NiSi2 (space group Fm-3m), F at a vacancy trap on the Si sublattice by r2SCAN+rVV10 on rescaled r2SCAN geometries (remark: not checked against measurements) -> log₁₀ cv for 50% F trapping at 100 °C (cv in vacancies per host atom) -16.4, log₁₀ cv for 50% F trapping at 400 °C (cv in vacancies per host atom) -9.6, log₁₀ cv for 50% F trapping at 800 °C (cv in vacancies per host atom) -6.4